formula  symmetry  case  method  remark  result
rutile SnO2  P42/mnm  Zn on Sn's site, charge -1, spin 1/2, about Cs symmetry, nucleus: Sn with 6 O at 2.02 to 2.09 Å, 4.82 Å from the atom with the most spin, mean of 2 alike  HSE  the isotropic part lacks core polarization  smallest-magnitude principal value of the ¹¹⁹Sn hyperfine tensor 11.5 MHz; principal ¹¹⁹Sn hyperfine coupling constant of intermediate magnitude 14.1 MHz; principal ¹¹⁹Sn hyperfine coupling constant of largest magnitude 14.1 MHz
uncovered (100) face of Si$_{0.5}$Ge$_{0.5}$, reconstructed into asymmetric dimers with primitive (2×2) periodicity  -  C atom (bonded to 3 H and Si; one of 3 alike) of intact adsorbed SiMe3Cl, coverage = 0.82/nm2  r2SCAN ΔSCF on r2SCAN+rVV10 geometries  its lab check passed, but had no case like this; one random arrangement of the alloy; at best metastable, as a reacted form is lower  BE(C 1s) relative to E$_{vac}$ of the surface prior to adsorption (single-line experimental calibration) 289.72 eV
SiH3SiH2SiH2 adsorbed on Co/Si-terminated CoSi(100) precovered with 3.2 Me-amd per nm²  -  1.56 nm² cell, Me-amd: N,N'-dimethylacetamidinate  r2SCAN+rVV10//rev-vdW-DF2  the same calculation in rev-vdW-DF2 missed its lab check on clean surfaces; the layer has a lower arrangement that the search missed; the slab's lower magnetic state isn't used  formation energy ΔE$_{f}$ with respect to gaseous SiH$_{4}$ and H$_{2}$ -0.81 eV
w-aluminum nitride  -  substitutional titanium on the aluminum site, charge 0, spin 1/2, about Cs symmetry, nucleus: Ti with 4 N at 1.96 to 2.06 Å, part of the defect and with the most spin  PBEsol on HSE06 geometries  transition-metal guests' couplings missed their lab check; much of the isotropic part may be the PAW potential's error; the orbital term is left out, and may be large  ⁴⁷Ti isotropic hyperfine coupling constant 26.6 MHz
InAl7N8  Cm  Li on In's site, an ordered alloy  HSE  a further charge may be stable  lower end of the stable charge-state range -2 e
the reaction Rh(CH2CHCHCH2)(Cp)* → Rh(Cp)* + CH2CHCHCH2* on Rh(111) precovered with 5.7 NH per nm²  -  1.57 nm² cell  RPBE//rev-vdW-DF2  the barrier may be too high, as the path starts above the reactants' lowest state; the saddle has no imaginary mode on a rigid slab; DFT didn't follow the whole path  E$_{a}$,app (from the gas-phase reactant) 2.46 eV
bare NiSi(010), in the setting Pnma, whose b is the shortest axis  -  Cl atom (in Cl4W; bonded to W) of reacted WCl5 (split into Cl4W (on Ni and Si) and Cl (on Si)), coverage 0.89 per nm²  r2SCAN ΔSCF on r2SCAN+rVV10 geometries  not checked against measurements; the thin slab distorts; the surface is metastable, as it has a lower form; other products may be lower; a charge-transfer final state, so the main line may lie higher  ΔBE(Cl 2p3/2) vs. Cl bonded to H in HCl(g) (adsorbate-free surface work function Φ added) -4.36 eV; Cl 2p3/2 BE shift due to final-state effects, referenced to Cl bound to H in HCl vapor (WF of the adsorbate-free surface added to the BE) -3.85 eV
Mg/Si co-substituted wurtzite GaN with cation-site fractions of 16.7% Mg and 16.7% Si  -  film orientation (0001), +2% biaxial strain, single quasi-random Ga$_{32}$Mg$_{8}$Si$_{8}$N$_{48}$ supercell, lowest unconstrained path located for switching 48 formula units  DFT-LDA  not checked against measurements  ferroelectric switching barrier 93.0 meV per formula unit